DFT results

NiAl (P213) / PBEsol / intrinsic resistivity at 300 K: 20.5 μΩ cm [measured: NiAl (Pm-3m): resistivity = 9.3 μΩ cm (300 K)]
ScHfCu4 (P4/mmm), on the lattice of ScHfAu4 / r²SCAN / intrinsic resistivity at 300 K: 40.9 μΩ cm
InNTi2 (R3m) / r²SCAN / intrinsic resistivity at 300 K: 34.1 μΩ cm
Ti2GeSi (Amm2) / r²SCAN / intrinsic resistivity at 300 K: 23.4 μΩ cm
SnZr2 (I4/mmm) / r²SCAN / intrinsic resistivity at 300 K: 45.0 μΩ cm
CaGe2Y (Amm2), cell parameters taken from CaYSi2 / r²SCAN / intrinsic resistivity at 300 K: 41.0 μΩ cm
Cu (Fm-3m), +0.5% biaxial strain in the (110) plane / r²SCAN / intrinsic resistivity at 300 K: 1.7 μΩ cm [measured: unstrained Cu (fcc, Fm-3m): resistivity = 1.7 μΩ cm (293 K)]
BaCu2Sn (R-3m) / PBEsol / intrinsic resistivity at 300 K: 31.6 μΩ cm
PdIn (R-3m) / PBEsol / intrinsic resistivity at 300 K: 8.7 μΩ cm
PtRu7 (P-6m2) / r²SCAN / intrinsic resistivity at 300 K: 11.4 μΩ cm
Zn4CuSi (P4/mmm) / PBEsol / intrinsic resistivity at 300 K: 8.0 μΩ cm
GaTi3 (Pmmn) / r²SCAN / intrinsic resistivity at 300 K: 67.4 μΩ cm